First-principles data

According to B2GP-PLYP-D3(BJ)//ωB97X-D3(BJ), gaseous MoCpCl(CO) (name: carbonylchloro(cyclopentadienyl)molybdenum) (remark: not checked against measurements; a ground state's spin is unsure) has an adiabatic ionization energy of 6.85 eV.
According to r²SCAN-D4//ωB97X-D3(BJ), gaseous SiI (name: iodosilylidyne radical) has an adiabatic ionization energy of 7.35 eV.
At the B2GP-PLYP-D3(BJ)//ωB97X-D3(BJ) level, gaseous AsCl2Br (name: bromodichloroarsine) (remark: not checked against measurements) shows an adiabatic ionization energy of 10.09 eV, a vertical electron affinity of 0.32 eV, an adiabatic electron affinity of 1.88 eV and an anion vertical detachment energy of 3.80 eV.
According to ωB97M-V//ωB97X-D3(BJ), gaseous GeO2 (name: germanium dioxide) (remark: not checked against measurements) has an adiabatic ionization energy of 11.89 eV, a vertical electron affinity of 1.15 eV, an adiabatic electron affinity of 2.13 eV and an anion vertical detachment energy of 3.10 eV.
According to ωB97M-V//ωB97X-D3(BJ), gaseous MoOCl2(AsH3) (name: (arsine)dichlorooxomolybdenum) (remark: not checked against measurements; a ground state's spin is unsure) has an adiabatic ionization energy of 7.62 eV.
At the ωB97M-V//ωB97X-D3(BJ) level, gaseous IrO2 (name: iridium dioxide) (remark: not checked against measurements) shows an adiabatic ionization energy of 10.64 eV, a vertical electron affinity of 3.46 eV, an adiabatic electron affinity of 3.50 eV and an anion vertical detachment energy of 3.57 eV.
According to r²SCAN-D4//ωB97X-D3(BJ), gaseous chd (name: 1,3-cyclohexadiene) has an adiabatic ionization energy of 7.72 eV.
According to CCSD(T)//ωB97X-D3(BJ), gaseous AsFCl2 (name: dichlorofluoroarsine) (remark: not checked against measurements) has an adiabatic ionization energy of 10.82 eV, an adiabatic electron affinity of 1.55 eV and an anion vertical detachment energy of 3.73 eV.
At the r²SCAN-D4//ωB97X-D3(BJ) level, gaseous toluene shows an adiabatic ionization energy of 8.52 eV.
According to B2GP-PLYP-D3(BJ)//ωB97X-D3(BJ), gaseous Ru(NH2)3 (name: triamidoruthenium) (remark: not checked against measurements; a ground state's spin is unsure) has an adiabatic ionization energy of 7.33 eV.
At the PBE0-D3(BJ)//ωB97X-D3(BJ) level, gaseous FeCp(CO)2 (name: dicarbonyl(cyclopentadienyl)iron) shows an adiabatic ionization energy of 7.00 eV.
According to B2GP-PLYP-D3(BJ)//ωB97X-D3(BJ), gaseous AlCl2(NEtMe) (name: dichloro(ethylmethylamido)aluminium) (remark: not checked against measurements) has an adiabatic ionization energy of 8.31 eV, an adiabatic electron affinity of 0.65 eV and an anion vertical detachment energy of 1.78 eV.